According to DFT (r2SCAN), LuAlGeO5 [Pbam] has a conduction-band density of states effective mass of 0.45 m0, an effective electron mass m$_{n}$* in the direction of lowest mass of 0.43 m0, a maximum directional electron effective mass of 0.50 m0, an energy of the next band above the CBM at the same k-point, relative to the CBM of 1.00 eV, a valence-band DOS effective mass of 7.56 m0 and a hole effective mass in the lightest direction of 4.58 m0.